| crystal | space group | theory | remark | formation energy [eV/atom] |
|---|---|---|---|---|
| Au6In2Bi | C2/m | WC | doubtful: it relaxed to a cell whose proportions differ from the given one's by over 8% | -0.04 |
| rhombohedral SrPdBr6 | R-3m, rhombohedral | PET-MAD-S 1.6 (machine-learned potential) | - | -1.18 |
| monoclinic OsS2Cl12 | C2/m, monoclinic | r²SCAN+rVV10 | doubtful: it includes the strain energy of another functional's geometry | -0.46 |
| trigonal In3AlNP3 | P3m1, trigonal | hybrid DFT (HSE06) | - | -0.20 |
| tetragonal HfZrTi2Cr2Ru2 | P-4m2, tetragonal | DFT (r2SCAN) | doubtful | -0.31 |
| tetragonal Pd5PbSb | P4/mmm, tetragonal | DFT (r2SCAN) | - | -0.37 |
| tetragonal Ca2Ir4GaSi3 | P-4m2, tetragonal | vdW-DF3-opt2 | doubtful: it includes the strain energy of another functional's geometry | -0.84 |
| rhombohedral Ti2Co3Ga | R-3m, rhombohedral | DFT (r2SCAN) | - | -0.26 |